Compound  Case  Functional  Remark  Formation energy in charge state +1, referenced to the H-passivated site [eV]
O dangling bond (backbond to one Ge) near the GeO₂-on-Ge(110) interface  a-GeO₂, 1.6 Å from interface 1, EF at Ge VBM, chemical potential from the H₂ molecule  HISS  one site in one model; the defect moves or rebonds away from this site; a nearby site is lower; a lower state of another sort isn't counted; not checked against measurements  2.41